DFT results

## barium titanium sulfide (Ba$_{3}$TiS$_{5}$) (I4/mcm), S$_\text{i}$
r2SCAN+rVV10 with HSE06 band edges results
charge-state transition level (2+/+) referenced to the VBM: 0.03 eV
charge-state transition level (2+/+) under the CBM: 2.18 eV
charge-state transition level (+/0) referenced to the VBM: 0.32 eV
charge-state transition level (+/0) under the CBM: 1.89 eV
charge-state transition level (0/2−) referenced to the VBM: 1.93 eV
charge-state transition level (0/2−) under the CBM: 0.27 eV

## calcium tantalum oxide (Ca$_{4}$Ta$_{2}$O$_{9}$) (P2$_{1}$/c), Ca$_\text{Ta}$, crystallographic site 4e, x/a = 0.33, y/b = 0.51, z/c = 0.16
r2SCAN with HSE06 band edges results
charge-state transition level (3+/2+) referenced to the VBM: 1.34 eV
charge-state transition level (3+/2+) under the CBM: 4.23 eV
charge-state transition level (−/3−) referenced to the VBM: 2.26 eV
charge-state transition level (−/3−) under the CBM: 3.32 eV